Crystal, Space group, Case, Theory, Remark, Formation energy [eV per atom]
rhombohedral HgPb3Te4, "R3m, #160", -, vdW-DF3-opt2, doubtful: it includes the strain energy of another functional's geometry, -0.1
AuNi2In, I-4m2, -, RPA@r2SCAN, -, -0.1
MoTaNbC3, P-3m1, -, PET-OMat-S (machine-learned potential), -, -0.3
tetragonal Ni2PtSc3, "P4/mmm, #123", -, HSE06, -, -0.8
monoclinic PbMn10Si, "C2/m, #12", -, PBEsol, doubtful, 0.1
orthorhombic MnV2Ta, "Immm, #71", -, r2SCAN+rVV10, -, -0.1
tetragonal GaAg2SrSi, "I4mm, #107", -, vdW-DF-cx, -, -0.4
MnFe2Si, Fm-3m, -, HSE06, doubtful, 0.2
orthorhombic ZnSrC2N4, "Cmcm, #63", -, SevenNet-0 (machine-learned potential), -, -0.5
VNi6Cd, P4/mmm, -, r2SCAN+rVV10, -, -0.1
rhombohedral ZnHOF, "R3m, #160", input structure in space group R3m, RPA@r2SCAN, -, -1.8
orthorhombic PtSbTe, "Pmn2_1, #31", -, HSE06, -, -0.5
tetragonal AgLa2Ba, "P4mm, #99", -, WC, -, -0.1
cubic Ti3Si, "Pm-3n, #223", -, r2SCAN+rVV10, -, -0.5
orthorhombic Ag3Si, "Pmm2, #25", -, mBEEF, doubtful: it includes the strain energy of another functional's geometry, 0.2
rhombohedral PbBaSe2, "R-3m, #166", -, WC, doubtful: it includes the strain energy of another functional's geometry, -1.3